Computed values

[r2SCAN+rVV10] Rb5GeP3 [Pnma]: energy above the convex hull = 0.0 meV/atom, cohesive energy = 2.58 eV per atom, density = 3.39 g/cm^3